DFT results

With PET-OMat-S (machine-learned potential), we obtain for HgBaKSb [F4̄3m, no. 216] an isotropic shear modulus μ (Hill approximation) of 14.43 GPa, a VRH Young's modulus of 35.33 GPa, a c11 of 39.63 GPa, a c12 of 12.17 GPa, a c44 of 14.92 GPa and a Poisson's ratio from the Hill-averaged bulk and shear moduli of 0.224.